Calculated properties

We ran DFT-r2SCAN on ZnNi5 in Cmmm and found that its electronic density of states near the Fermi level (within about 0.2 eV) is 0.951 states/eV per atom, its spin polarization near the Fermi level is -61.30 % and its maximum spin magnetic moment on a single atom is 0.621 Bohr magnetons.

When RbCr5S8 in C2/m (+0.5% isotropic strain within the (001) plane) is calculated with DFT-r2SCAN, the maximum spin magnetic moment on a single atom is 3.082 Bohr magnetons, the strain-induced change in total energy is 0.387 meV/atom and the half-trace of the in-plane stress tensor (compression negative) is 0.720 GPa.

When Sb3Al5PAs7 in Pm is calculated with DFT-HSE06, the computed bandgap is 0.00 eV.

We ran DFT-HSE06 on Y4Cu2ZnGa in R-3m and found that its cell volume per atom is 22.3 Å3/atom.